DFT results

crystal  symmetry  case  functional  volume [Å³/atom]
Al2PSb  R3m  at 2 GPa  r2SCAN meta-GGA  24.1